DFT results

| Formula | Symmetry | Theory | Result |
|---|---|---|---|
| AlSiCN | P3m1, No. 156 | r2SCAN | calculated energy gap 2.18 eV |
| thorium iron aluminum germanide (Th<sub>2</sub>FeAl<sub>4</sub>Ge<sub>2</sub>) | I4/mmm, No. 139 | r2SCAN | maximum local moment m<sub>max</sub> 0.61 Bohr magnetons; magnetisation μ<sub>0M</sub> 0.00 T; spin polarization ratio at the Fermi energy (absolute value) 0.0 %; energy by which FM order is favored over the best competing order -7 meV per magnetic atom |